{"formula": "L12 Ni3Pd", "sg": "Pm-3m", "case": "(111) surface, ending in Ni3Pd over Ni3Pd", "xc": "DFT (r2SCAN)", "E_surf [J/m²]": 1.76}
{"formula": "4H-CSi", "sg": "#186", "case": "defect pair of As incorporated on the Si sublattice and P incorporated on the C sublattice", "xc": "DFT (r2SCAN)", "remark": "As_Si–P_C(+2) can rearrange into a lower defect", "E_bind for As_Si (q = +1) + P_C (q = +1) -> (As_Si-P_C) (q = +2) (positive if bound) [eV]": -0.50}
{"formula": "La3BeAlS7", "sg": "P63", "case": "Li on Be's site", "xc": "r2SCAN with HSE06 band edges", "emission linewidth at 300 K for electron capture by the 0 charge state [eV]": 0.48}
{"formula": "Bi3InSe8Sn2", "sg": "#12", "case": "Bi monovacancy, Wyckoff position 2a (0, 0, 0)", "xc": "r2SCAN+rVV10 with HSE06 band edges", "remark": "further charges may be stable", "ε(0/1-) − E_v [eV]": 0.00, "E_c − ε(0/1-) [eV]": 0.65, "ε(1-/2-) − E_v [eV]": 0.01, "E_c − ε(1-/2-) [eV]": 0.64, "ε(2-/3-) − E_v [eV]": 0.03, "E_c − ε(2-/3-) [eV]": 0.62}
{"formula": "Se3Sn2Sr", "sg": "#71", "case": "(001) slab, terminated by a half-occupied layer of SrSe, with SnSe beneath", "xc": "r2SCAN+rVV10", "E_surf [J/m²]": 0.59}
{"formula": "zinc-blende GaP", "case": "defect pair of N incorporated on the P sublattice and a P monovacancy", "xc": "DFT (r2SCAN)", "remark": "N_P–v_P(-3) can rearrange into a lower defect; N_P–v_P can rearrange into a lower defect", "metastable ε(2-/3-) − E_v [eV]": 1.67}
{"formula": "As2DyK3S8", "sg": "#15", "case": "(110) slab, K-terminated, with As beneath", "xc": "r2SCAN+rVV10", "remark": "4f levels left out", "E − E_VBM of occupied surface states [eV]": 0.52, "isotropic surface stress f (tensile positive) [N/m]": 0.2}
{"formula": "AsB2P", "sg": "#115", "case": "(100) slab, BAs-terminated, with BP beneath, from the bulk band edges", "xc": "DFT (r2SCAN)", "electron affinity χ [eV]": 4.06}
{"formula": "Y2MnZnC", "sg": "P4/mmm", "case": "(001) surface, ending in Y2C over MnZn", "xc": "DFT (r2SCAN)", "workfunction [eV]": 3.05}
{"formula": "F10SrTe2", "sg": "#15", "xc": "r2SCAN+rVV10", "mean atomic volume [Å^3/atom]": 13.8}
{"formula": "rock-salt ScSe", "sg": "Fm-3m", "case": "(111) surface, ending in half a plane of Sc over Se", "xc": "DFT (r2SCAN)", "Sc surface-atom displacement along the outward normal, referenced to the slab center [Å]": -0.42}
{"formula": "HfTiSe4", "sg": "C2/m", "xc": "r2SCAN+rVV10", "calculated energy band gap of an isolated layer [eV]": 0.17, "calculated monolayer bandgap with SOC [eV]": 0.00}
{"formula": "Sr2YAg5S6", "sg": "C2/m", "case": "Ag vacancy, site 4i at 0.35 0 0.04, in the growth that favours it most", "xc": "r2SCAN with HSE06 band edges", "defect formation energy E^f for a mid-gap Fermi level [eV]": 0.03}
{"formula": "spinel N4Sn3", "case": "Sn monovacancy, Wyckoff position 16d at (0.5, 0.5, 0.5)", "xc": "hybrid DFT (HSE06)", "ε(1+/0) − E_v [eV]": 1.55, "E_c − ε(1+/0) [eV]": 0.08}
{"formula": "MgO5Se2", "sg": "#60", "case": "vanadium incorporated on the Mg sublattice", "xc": "hybrid DFT (HSE06)", "ε(2+/1+) − E_v [eV]": 0.39, "E_c − ε(2+/1+) [eV]": 4.00, "ε(1+/0) − E_v [eV]": 2.65, "E_c − ε(1+/0) [eV]": 1.74, "ε(0/2-) − E_v [eV]": 3.58, "E_c − ε(0/2-) [eV]": 0.82}
{"formula": "Cl4NaPd", "sg": "#14", "xc": "r2SCAN+rVV10", "calculated energy band gap of an isolated layer [eV]": 1.03, "calculated monolayer direct band gap [eV]": 1.03}